{"formula": "polar orthorhombic (Pca21) HfO2 with Sn on 6.25% of the cation sites", "case": "clamped to the polar phase's (111) plane at -2% biaxial strain, in its own lowest orientation, one quasi-random Hf30Sn2O64 cell", "xc": "GGA-PBEsol", "remark": "not checked against measurements", "calculated energy gap (counting any defect levels) [eV]": 3.88}
{"formula": "Hf0.5Zr0.5O2 in the antipolar Pbca structure, dual-substituted on the cation sublattice with 6.25% Sr and 6.25% W", "case": "zero external stress, random alloy modelled by one Hf14Zr14Sr2W2O64 SQS", "xc": "HSE06 on r2SCAN+rVV10 geometries", "remark": "not checked against measurements", "calculated energy gap (counting any defect levels) [eV]": 3.80}
{"formula": "polar o-HfO2 co-doped on the cation sublattice with Sr (3.12%) and Nb (6.25%)", "case": "stress-free, one Hf29Nb2SrO64 SQS, homogeneous ferroelectric reversal, oxygen shifting across the cation planes via the Pbcm phase", "xc": "HSE06 on r2SCAN+rVV10 geometries", "calculated energy gap (at the transition state) [eV]": 4.72}
{"formula": "monoclinic (P21/c) HfO2 with Ba on 6.25% of the cation sites and compensating vacancies on 3.12% of the O sites", "case": "clamped to the polar phase's (001) plane at -2% biaxial strain, in its own lowest orientation, one quasi-random Hf30Ba2O62 cell", "xc": "r2SCAN+rVV10", "remark": "not checked against measurements; the monoclinic phase is strongly distorted", "calculated energy gap (counting any defect levels) [eV]": 4.37}
{"formula": "zinc blende ZnO with Na on 16.7% of the cation sites and In on 16.7% of the cation sites", "case": "stress-free, one quasi-random Zn32Na8In8O48 cell", "xc": "HSE06 on r2SCAN+rVV10 geometries", "remark": "this method missed its lab check", "calculated energy gap (counting any defect levels) [eV]": 1.81}
{"formula": "2L WSSe (SeWS–SWSe, AbA BcB stacking)", "case": "at 2 GPa vertical pressure, sites listed from the bottom up, capitals for anions", "xc": "rev-vdW-DF2 with spin-orbit coupling", "remark": "not checked against measurements", "calculated energy gap [eV]": 0.80}